DFT results

* DyCo(CN)6 (P63/mmc), (0001) surface, ending in half a plane of Co over 3 C: DFT (r2SCAN) mean surface energy 0.89 J/m², filled surface states above valence top 2.79 eV, empty surface states below conduction bottom 1.69 eV, mean tensile surface stress averaged over directions 0.2 N/m
* Na2BeSiO4 (P21/c), interstitial Si, in the growth that favours it most: r2SCAN with HSE06 band edges formation energy with Fermi level in mid gap 4.15 eV